DFT results

formula  space group  system  method  remark  result
B<sub>3</sub>C<sub>2</sub>Ni<sub>2</sub>Th<sub>2</sub>  No. 63  -  DFT-r2SCAN  -  volume 12.5 Å³/atom
NaBaH3  Imma  -  DFT-r2SCAN  -  binding energy of a hydrogen-like acceptor 58.21 meV; orbital radius of a hydrogen-like acceptor 7.2 Å; binding energy of a hydrogen-like donor 35.50 meV; orbital radius of a hydrogen-like donor 11.6 Å; static permittivity that screens a point charge 17.2
TiVRe2  Fm-3m  (331) surface  r²SCAN+rVV10  -  surface energy 3.85 J/m2
(105)-oriented Ge<sub>2</sub>Rh<sub>2</sub>Sr surface  No. 139  -  DFT-r2SCAN  -  surface energy 1.17 J/m2
Li2MgCl4  Fd-3m  -  DFT-r2SCAN  -  formation energy -2.08 eV/atom
CsF<sub>11</sub>Pb<sub>3</sub>Sr<sub>2</sub>  No. 8  -  DFT-r2SCAN  -  magnetic moment 0.00 μB/atom
(310)-oriented Al<sub>12</sub>Os surface  No. 204  -  DFT-r2SCAN  -  work function 4.27 eV
TlCuBeSe2  I-4m2  -  r²SCAN+rVV10  -  formation energy -0.46 eV/atom
(010)-oriented HgN<sub>2</sub>O<sub>6</sub> surface  No. 68  -  r²SCAN+rVV10  -  semilocal ionisation energy 8.62 eV; semilocal electron affinity 6.56 eV
FOPb  No. 15  -  optB86b-vdW  -  volume 15.2 Å³/atom
Ruddlesden–Popper NaNdO<sub>4</sub>Ti  No. 129  -  DFT-HSE06  4f levels left out  computed least direct gap 4.34 eV
BrIMn  No. 10  -  r²SCAN+rVV10  -  density 4.80 g/cm³; energy above competing phases 9 meV/atom; cohesive energy 3.14 eV/atom